With r2SCAN ΔSCF on r2SCAN+rVV10 geometries, we obtain for a C atom (in C6H18MoN3; bonded to 3 H and N; one of 6 alike) of reacted Mo(NMe2)4 (split into C6H18MoN3 (on O) and C2H6N (on Si)) on dehydrated amorphous SiO<sub>2</sub> with strained, exposed Si sites and 1.4 free OH/nm² (adsorbed at a surface density of 0.69 × 10¹⁴ per cm²) (remark: not checked against measurements; one small patch, and a learned potential made the glass; the surface is metastable, as it has a lower form; other products may be lower) a core-level C 1s binding-energy shift (relative to C bonded to 3 H and N in gaseous Mo(NMe2)4) of -0.07 eV, an initial-state part of the C 1s shift (relative to C bonded to 3 H and N in gaseous Mo(NMe2)4) of 0.54 eV and a final-state (screening) part of the C 1s shift (relative to C bonded to 3 H and N in gaseous Mo(NMe2)4) of -0.61 eV.